crystal & symmetry & system & method & result \\
\hline
hydroxylated monoclinic HfO2(-111), with 2.3 terminal OH and 2.3 bridging OH per nm² & - & O atom (bonded to C) of intact adsorbed tricarbonyl(1,3-cyclohexadiene)ruthenium, coverage 0.76 per nm² & r2SCAN on r2SCAN+rVV10 geometries & initial-state Bader charge of O (no core hole) -1.15 e; Bader charge of O with the core hole (hole charge included) -0.69 e; adsorbate Bader electron gain in the core-hole state (overstates charge transfer) 0.08 \\
monoclinic ZrO2 & P21/c & Sb on Zr's site, charge -1 & r2SCAN meta-GGA & QTAIM charge of a single O atom 4.5 Å away from the defect centre -1.30 e \\